| Formula | Symmetry | Method | Remark | ΔEf [eV/atom] |
|---|---|---|---|---|
| SnAs2Se4 | I-4m2 | TPSS | doubtful: it includes the strain energy of another functional's geometry | -0.09 |
| Sb6AlP4As3 | R3m | MACE-MPA-0 (machine-learned potential) | - | 0.03 |